Simulation summary

MnFe6(PO4)8 (space group P1)
functional: r2SCAN+U
net moment: 0.0 μB/atom